Calculated properties

According to LAK, HgZnSe2 (P3m1) (remark: doubtful: it includes the strain energy of another functional's geometry) has a ΔE_f of -0.42 eV atom⁻¹.
At the revPBE level, SnO2 (I-42d) (remark: doubtful: it includes the strain energy of another functional's geometry) shows a ΔE_f of -1.15 eV atom⁻¹. When SnO2 (tetragonal, P42/mnm) is measured, the formation enthalpy is -580.7 kJ/mol (298 K).
According to rSCAN, AlInGa2O6 (P-3m1) (remark: doubtful: it includes the strain energy of another functional's geometry) has a ΔE_f of -2.19 eV atom⁻¹.
According to GGA-PBEsol, Hf6ZrTaN8 (Fmm2) has a ΔE_f of -1.86 eV atom⁻¹.
According to r²SCAN, RbBiTe2 (P6_3/mmc) has a ΔE_f of -0.73 eV atom⁻¹.
According to LDA, AgInS2 (R3m) has a ΔE_f of -0.51 eV atom⁻¹.
According to GGA-PBEsol, Zn4Se3Te (Cm) has a ΔE_f of -0.58 eV atom⁻¹.
According to PET-OMAD-S (machine-learned potential), MoN (P6_3mc) has a ΔE_f of -0.31 eV atom⁻¹. In experiments on MoN (phase not stated), the formation enthalpy is -70 kJ/mol.